Simulation summary

## near-interface N_O in an a-Al$_2$O$_3$/a-InGa$_3$Zn$_2$O$_8$ stack, 0.7 Å from interface 1 in a-Al$_2$O$_3$, coordinated by 3 Al
hybrid DFT (HSE06) results
remark: one site in one model; includes a wider rearrangement of the stack; not converged with the cell's size; an unsure charge correction; this method missed its lab check
transition level above valence band of amorphous InGa3Zn2O8 (+5/+4): 1.43 eV
transition level below conduction band of amorphous InGa3Zn2O8 (+5/+4): 1.43 eV
transition level above valence band of amorphous Al2O3 (+5/+4): 1.15 eV
transition level below conduction band of amorphous Al2O3 (+5/+4): 4.28 eV
transition level above valence band of amorphous InGa3Zn2O8 (+4/+1): 1.46 eV
transition level below conduction band of amorphous InGa3Zn2O8 (+4/+1): 1.40 eV

## near-interface In_Hf in an a-HfO$_2$/a-InGa$_3$Zn$_2$O$_8$ stack, 5.7 Å from interface 2 in a-HfO$_2$, coordinated by 7 O
HISS results
remark: one site in one model; includes a wider rearrangement of the stack; involves a charge at which the stack's own anions bond to each other; not converged with the cell's size; the same calculation in HSE06 missed its lab check
transition level above valence band of amorphous InGa3Zn2O8 (+1/-1): 1.45 eV